Simulation summary

LDA (VWN) gives Sc2O2S [I4/mmm] a theoretical Eg of 1.62 eV.